First-principles data

AlNiRh₂ (P4/mmm, tetragonal) / DFT (r2SCAN) / unit cell dimension a: 4.086 Å / unit cell dimension c: 3.036 Å